Computed values

| compound | case | method | remark | result |
|---|---|---|---|---|
| pristine W(110) | Cl atom (bonded to Si) of intact adsorbed SiH2Cl2, coverage 0.88 per nm² | r²SCAN+rVV10 | at best metastable, as a reacted form is lower | bond distance R(Cl–Si) 2.06 Å; Δz above the uppermost heavy atom of the adsorbate-free surface 3.7 Å |
| bare Pt(111) | Cl atom (in ClH2Si; bonded to Si, and to Pt of the surface) of the adsorbed product of the step SiH2Cl2 → SiH2Cl* + Cl*, coverage 0.94 per nm² | r²SCAN+rVV10 | the program warned about the relaxation's electronic state; the product may have lower forms | bond distance R(Cl–Si) 2.15 Å; Cl(adsorbate)-Pt(surface) bond distance 2.60 Å; Δz above the uppermost heavy atom of the adsorbate-free surface 2.6 Å |
| Cu2O(111) (clean surface) | Cl atom (in Cl3Si; bonded to Si; one of 2 alike) of reacted SiCl4 (split into Cl3Si (on Cu and O) and Cl (on Cu)), coverage 0.81 per nm² | r²SCAN+rVV10 | another termination may be more stable; the surface is metastable, as it has a lower form; includes a rearrangement of the slab; other products may be lower | bond distance R(Cl–Si) 2.01 Å; Δz above the uppermost heavy atom of the adsorbate-free surface 2.1 Å |
| 2×1-reconstructed Si(100) slab with both atoms of every dimer singly Cl-terminated | surface Cl atom (bonded to Si of the adsorbate; 1.7 Å above the adsorbate-free surface's top heavy atom) beside reacted SiH2 (turned into ClH2Si (with Cl from the slab, on Si)), coverage 0.85 per nm² | r²SCAN+rVV10 | other products may be lower | bond length between surface Cl and adsorbate Si 2.05 Å |